DFT results

- La2Ni4RhB4 [Fmmm]: MACE-MPA-0 (machine-learned potential) (remark: doubtful: it relaxed to a cell whose proportions differ from the given one's by over 8%) shear modulus (Hill average) 57.93 GPa, Young's modulus (Hill average) 155.0 GPa, Poisson's ratio (Hill average) 0.338, longitudinal speed of sound in a polycrystal 5.569 km/s, transverse speed of sound in a polycrystal 2.756 km/s, elastic Debye temperature 391.3 K
- LaGdO3 [P2/c]: SevenNet-0 (machine-learned potential) shear modulus (Hill average) 36.48 GPa, Young's modulus (Hill average) 99.10 GPa, Poisson's ratio (Hill average) 0.358, longitudinal speed of sound in a polycrystal 4.735 km/s, transverse speed of sound in a polycrystal 2.225 km/s, elastic Debye temperature 299.0 K
- Mn₂Fe₂PtNi₃ [C2/m]: PET-OMat-S (machine-learned potential) shear modulus (Hill average) 61.34 GPa, Young's modulus (Hill average) 154.9 GPa, highest zone-centre vibration of the computed cell 312.0 cm⁻¹, Poisson's ratio (Hill average) 0.263, longitudinal speed of sound in a polycrystal 4.369 km/s, transverse speed of sound in a polycrystal 2.477 km/s
- Sc₂MnCuAl₄ [Amm2]: SevenNet-l3i5 (machine-learned potential) shear modulus (Hill average) 33.87 GPa, Young's modulus (Hill average) 90.53 GPa, Poisson's ratio (Hill average) 0.337, longitudinal speed of sound in a polycrystal 5.867 km/s, transverse speed of sound in a polycrystal 2.912 km/s, elastic Debye temperature 382.6 K
- Cd2HgSe3 [Imm2]: MACE-MPA-0 (machine-learned potential) shear modulus (Hill average) 12.75 GPa, Young's modulus (Hill average) 34.46 GPa, Poisson's ratio (Hill average) 0.351, longitudinal speed of sound in a polycrystal 3.043 km/s, transverse speed of sound in a polycrystal 1.458 km/s, elastic Debye temperature 156.2 K
- Ba₃Zn₄Ge₂ [C2/m]: PET-MAD-S 1.6 (machine-learned potential) shear modulus (Hill average) 22.98 GPa, Young's modulus (Hill average) 57.42 GPa, Poisson's ratio (Hill average) 0.249, longitudinal speed of sound in a polycrystal 3.557 km/s, transverse speed of sound in a polycrystal 2.055 km/s, elastic Debye temperature 224.3 K
- Ti₃Ag₃Co₂ [R3̄m]: SevenNet-l3i5 (machine-learned potential) shear modulus (Hill average) 37.59 GPa, Young's modulus (Hill average) 103.7 GPa, elastic constant C11 220.0 GPa, elastic constant C12 135.7 GPa, elastic constant C13 88.28 GPa, elastic constant C33 226.1 GPa
- C₅H₁₃Cl₃N₂Cd [P2₁]: SevenNet-0+D3(BJ) (machine-learned potential) shear modulus (Hill average) 3.95 GPa, Young's modulus (Hill average) 10.90 GPa, Poisson's ratio (Hill average) 0.381
- MgMn₂B₂ [I4/mmm]: MACE-MPA-0 (machine-learned potential) shear modulus (Hill average) 66.74 GPa, Young's modulus (Hill average) 172.6 GPa, elastic constant C11 180.4 GPa, elastic constant C12 114.5 GPa, elastic constant C13 95.99 GPa, elastic constant C33 293.6 GPa
- BaBiCuTe₂Se [Cmc2₁]: PET-OMat-S (machine-learned potential) shear modulus (Hill average) 15.25 GPa, Young's modulus (Hill average) 39.78 GPa, Poisson's ratio (Hill average) 0.304, longitudinal speed of sound in a polycrystal 2.867 km/s, transverse speed of sound in a polycrystal 1.522 km/s, elastic Debye temperature 160.7 K
- CsCdInCl₆ [P312]: r2SCAN meta-GGA shear modulus (Hill average) 6.26 GPa, Young's modulus (Hill average) 16.75 GPa, elastic constant C11 32.07 GPa, elastic constant C12 16.54 GPa, elastic constant C13 11.95 GPa
- Li3AgLu4S8 [P-3m1]: PET-OMat-S (machine-learned potential) shear modulus (Hill average) 21.31 GPa, Young's modulus (Hill average) 56.32 GPa, elastic constant C11 117.7 GPa, elastic constant C12 37.65 GPa, elastic constant C13 18.07 GPa, elastic constant C33 96.41 GPa